Simulation summary

| crystal | symmetry | case | method | thermoelectric power of the undoped compound at 900 K, with relaxation time inversely proportional to the density of states [μV/K] |
|---|---|---|---|---|
| Sn3As4 | P-43m | temperature: 900, bands: hse06 | Boltzmann transport with scattering in proportion to the density of states (r2SCAN's bands fitted to HSE06's, with spin-orbit coupling) | -554 |
| ScSiTe3 | R-3 | temperature: 900, bands: hse06 | Boltzmann transport with scattering in proportion to the density of states (r2SCAN's bands fitted to HSE06's, with spin-orbit coupling) | 371 |
| Tl2Ni2O7 | Fd-3m | temperature: 900 | scattering in proportion to the density of states in r2SCAN+U with spin-orbit coupling | 105 |